DFT results

LAK on r2SCAN geometries run on reduced-density amorphous InGaZnO4 (ρ = 5.24 g cm⁻³), H atom (neighbours Ga at 1.60 Å (which has 3 O), Zn at 1.90 Å (4 O); nearest O at 2.56 and 2.68 Å) at an O vacancy holding one H (charge +1; as H on metal; the missing O was bonded to 2 In, 1 Ga and 1 Zn; nearest metals Ga at 1.8 Å, Zn at 2.0 Å, In at 2.5 Å, In at 3.1 Å and In at 3.7 Å) (remark: such values missed their lab check, which had only other elements; a learned potential made the glass) finished: quadrupole coupling C_Q of ²H = 0.085 MHz, field-gradient asymmetry η = 0.04